First-principles data

Formula & Space group & System & Method & Remark & Result \\
\hline
Sn2IBr3 & C2/m & - & r2SCAN+rVV10 & - & minimum Sn–Br interatomic distance 2.83 Å; minimum Sn–I interatomic distance 3.14 Å \\
ScRhZn4 & F-43m & (1 0 0)-oriented surface, terminated by 2 Zn, with Sc beneath, from the bulk band edges & r²SCAN & - & electron affinity 3.9 eV \\
Co2B2O5 (cobalt pyroborate) & P-1 & (1 0 -1)-oriented surface, O-terminated, with Co beneath, from the bulk band edges & HSE & - & electron affinity 2.1 eV \\
orthorhombic barium orthosilicate & - & fluorine dopant on an oxygen site (F_{O}), site 4c at 0.19 0.25 0.43 & r2SCAN with HSE06 band edges & - & emission linewidth at 300 K for hole capture by the -1 charge state 0.76 eV \\
2H-tungsten diselenide & - & phosphorus–vacancy complex (P_{Se}–V_{Se}) & HSE & at or just beyond a band edge in HSE06 & donor level (+/0) above Ev -0.03 eV; donor level (+/0) below Ec 1.47 eV \\
tetragonal stannous oxide & - & oxygen vacancy (V_{O}) diffusion, path: the easiest & r2SCAN+rVV10 on a learned potential's paths & - & activation barrier for hopping 1.25 eV \\
Sr2DyNbO6 & P21/c & interstitial H, in the growth that favours it most & r2SCAN with HSE06 band edges & - & midgap formation energy 0.46 eV \\
NbMnP & Pnma & - & r²SCAN & - & minimum Mn–P interatomic distance 2.34 Å; minimum Nb–P interatomic distance 2.57 Å \\